Computed values

Calculations on a neutral copper interstitial (Cu_i) in triclinic Ga5AlP6 (#1) (24-atom cell, μi = μi(pure element)) with rSCAN (remark: doubtful: it includes the strain energy of another functional's geometry) yield a formation energy of 2.13 eV. With SevenNet-l3i5 (machine-learned potential), we obtain for neutral antisite arsenic on the indium sublattice (AsIn) (site 2 of 5) in monoclinic ordered InP0.8As0.2 (#8) (30-atom cell, μi = μi(pure element)) a formation energy of 1.36 eV. Calculations on a neutral S vacancy in ZrSiS (P4/nmm) (24-atom cell, from the pure elements) with PET-OMat-S (machine-learned potential) yield a formation energy of 3.41 eV. With PET-OMat-S (machine-learned potential), we obtain for a neutral ruthenium monovacancy (VRu) in tetragonal NbRu2Al (#123) (32-atom cell, μi = μi(pure element)) a formation energy of 2.35 eV. Calculations on a neutral C vacancy in γ-MoC (P-6m2) (36-atom cell, Mo-rich) with PET-OMAD-S (machine-learned potential) yield a formation energy of 1.47 eV. With PET-OMat-S (machine-learned potential), we obtain for a neutral nitrogen interstitial (N_i) in rhombohedral TiTaC2 (#166) (28-atom cell, μi = μi(pure element)) a formation energy of 3.87 eV. With DFT (LDA), we obtain for a neutral molybdenum monovacancy (VMo) (site 4 of 4) in monoclinic ordered MoS0.25Se1.75 (#8) (24-atom cell, μi = μi(pure element)) (remark: doubtful: it includes the strain energy of another functional's geometry) a formation energy of 4.96 eV. With vdW-DF-cx, we obtain for neutral antisite tin on the hafnium sublattice (SnHf) in Hf2CSn MAX phase (32-atom cell, μi = μi(pure element)) (remark: doubtful: it includes the strain energy of another functional's geometry) a formation energy of 4.35 eV.